Computed values

DFT-r2SCAN run on Rb2PaF6 (space group P4_2/mnm, #136) finished: EFG tensor eigenvalue Vzz for Rb = 2.78 ×10²¹ V/m², (Vxx − Vyy)/Vzz at the Rb site = 0.65, Rb NQCC (absolute value) = 8.99 MHz, position of the highest-frequency peak in the rubidium NQR spectrum = 4.80 MHz